r2SCAN-D4//ωB97X-D3(BJ) run on RhO + OH dissociation channel of the isolated RhO(OH) molecule (remark: not checked against measurements) finished: bond dissociation energy at 0 K = 3.28 eV
r2SCAN-D4//ωB97X-D3(BJ) run on removal of one hydrogen atom from an isolated CrH₂ molecule to leave CrH (remark: not checked against measurements) finished: bond dissociation energy at 0 K = 2.07 eV
PBE0-D3(BJ)//ωB97X-D3(BJ) run on gas-phase dissociation AsEt3 → AsEt2 + C2H5 (remark: not checked against measurements) finished: bond dissociation energy at 0 K = 2.55 eV
PBE0-D3(BJ)//ωB97X-D3(BJ) run on gas-phase dissociation TiMe4 → TiMe3 + CH3 (remark: not checked against measurements) finished: bond dissociation energy at 0 K = 2.60 eV
CCSD(T)//ωB97X-D3(BJ) run on gas-phase dissociation MoCl2(NMe2) → MoCl2 + NMe2 (remark: not checked against measurements) finished: bond dissociation energy at 0 K = 3.52 eV
PBE0-D3(BJ)//ωB97X-D3(BJ) run on gas-phase dissociation Zr(NHMe)4 → Zr(NHMe)3 + NHMe (remark: not checked against measurements) finished: bond dissociation energy at 0 K = 3.75 eV
r2SCAN-D4//ωB97X-D3(BJ) run on the gas-phase dissociation AsFBr2 → AsFBr + Br (remark: not checked against measurements) finished: bond dissociation energy at 0 K = 2.77 eV
r2SCAN-D4//ωB97X-D3(BJ) run on gas-phase dissociation GaMe2F → GaMe2 + F (remark: not checked against measurements) finished: bond dissociation energy at 0 K = 5.77 eV
r2SCAN-D4//ωB97X-D3(BJ) run on gas-phase dissociation AlMe2(OtBu) → AlMe(OtBu) + CH3 (remark: not checked against measurements) finished: bond dissociation energy at 0 K = 3.23 eV
B2GP-PLYP-D3(BJ)//ωB97X-D3(BJ) run on gas-phase dissociation Cu(acac)(CNMe) → Cu(acac) + CNMe, CNMe: methyl isocyanide, acac: acetylacetonato (remark: not checked against measurements) finished: bond dissociation energy at 0 K = 1.93 eV
CCSD(T)//ωB97X-D3(BJ) run on the gas-phase dissociation RuH2(CO) → RuH(CO) + H (remark: not checked against measurements) finished: bond dissociation energy at 0 K = 2.97 eV
r2SCAN-D4//ωB97X-D3(BJ) run on the gas-phase dissociation IrO4 → IrO3 + O (remark: not checked against measurements; the double hybrid and the other functionals disagree) finished: bond dissociation energy at 0 K = 3.01 eV
PBE0-D3(BJ)//ωB97X-D3(BJ) run on the gas-phase dissociation ZrCp(NMe2)3 → Zr(NMe2)3 + Cp (remark: not checked against measurements) finished: bond dissociation energy at 0 K = 4.01 eV
PBE0-D3(BJ)//ωB97X-D3(BJ) run on gas-phase dissociation Mo(NtBu)F2 → MoF2 + NtBu (remark: not checked against measurements) finished: bond dissociation energy at 0 K = 4.77 eV
PBE0-D3(BJ)//ωB97X-D3(BJ) run on the gas-phase dissociation InMe2 → InMe + CH3 (remark: not checked against measurements) finished: bond dissociation energy at 0 K = 1.12 eV
ωB97M-V//ωB97X-D3(BJ) run on gas-phase dissociation Mn(MeCp)(CO)2 → Mn(MeCp)(CO) + CO (remark: not checked against measurements; a ground state's spin is unsure) finished: bond dissociation energy at 0 K = 0.98 eV
B2GP-PLYP-D3(BJ)//ωB97X-D3(BJ) run on AlO + OH dissociation channel of the isolated AlO(OH) molecule (remark: not checked against measurements) finished: bond dissociation energy at 0 K = 4.96 eV
CCSD(T)//ωB97X-D3(BJ) run on the gas-phase dissociation GeH2(NH2) → GeH2 + NH2 (remark: not checked against measurements) finished: bond dissociation energy at 0 K = 2.53 eV
ωB97M-V//ωB97X-D3(BJ) run on gas-phase dissociation PhNO2 → Ph + NO2, parent molecule: nitrobenzene (remark: not checked against measurements) finished: bond dissociation energy at 0 K = 3.17 eV
PBE0-D3(BJ)//ωB97X-D3(BJ) run on CF₃CH₂ + OH dissociation channel of the isolated CF₃CH₂OH molecule, parent molecule: 2,2,2-trifluoroethanol (remark: not checked against measurements) finished: bond dissociation energy at 0 K = 3.91 eV
ωB97M-V//ωB97X-D3(BJ) run on gas-phase dissociation SnH3(tBu) → SnH3 + tBu (remark: not checked against measurements) finished: bond dissociation energy at 0 K = 2.48 eV
CCSD(T)//ωB97X-D3(BJ) run on SiF + NH₂ dissociation channel of the isolated SiF(NH₂) molecule (remark: not checked against measurements) finished: bond dissociation energy at 0 K = 4.63 eV
CCSD(T)//ωB97X-D3(BJ) run on removal of one chlorine atom from an isolated TaCl(NH₂) molecule to leave Ta(NH₂) (remark: not checked against measurements; a ground state's spin is unsure) finished: bond dissociation energy at 0 K = 4.95 eV
r2SCAN-D4//ωB97X-D3(BJ) run on gas-phase dissociation Ir(Me-amd)(CO)2 → Ir(Me-amd)(CO) + CO, Me-amd: N,N'-dimethylacetamidinato (remark: not checked against measurements) finished: bond dissociation energy at 0 K = 3.12 eV